Calculated properties

- Pb₃Mg₃Sc₂(10-11) slab [P6₃/mcm]: DFT-r2SCAN (remark: perhaps lowered by a distortion) specific surface energy 0.78 J/m2
- HgBe3Te4 [Pmn21], (100) surface: r2SCAN+rVV10 specific surface energy 0.41 J/m2
- Sc₆Rb₂Se₆S₃(0001) slab [P-31m]: DFT-r2SCAN specific surface energy 0.17 J/m2
- Li2Ta5Ru3Ir3Al2Sn3 [C2], (31-1) surface: DFT-r2SCAN (remark: may be polar) specific surface energy 2.30 J/m2
- GaZr₂Si₃(001) slab [Pmma]: DFT-r2SCAN specific surface energy 1.66 J/m2
- Rh3Cu2Al4 [I4/mmm], (109) surface: DFT-r2SCAN specific surface energy 1.87 J/m2
- AlNiEr(11-21) slab [P-62m], spin-paired calculation: DFT-r2SCAN specific surface energy 1.47 J/m2
- Zn3V2O8 [P21/c], (110) surface: DFT-r2SCAN specific surface energy 0.49 J/m2
- VAgCs₂S₄(012) slab [Fddd]: DFT-r2SCAN specific surface energy 0.18 J/m2
- AlBaSi(10-12) slab [P-6m2]: DFT-r2SCAN specific surface energy 0.86 J/m2
- Zn₂HgSi₃As₆(010) slab [Pna2₁]: DFT-r2SCAN specific surface energy 0.56 J/m2
- TiSi₁₅C₁₆(111) slab [I-43m]: DFT-r2SCAN (remark: may be polar) specific surface energy 3.70 J/m2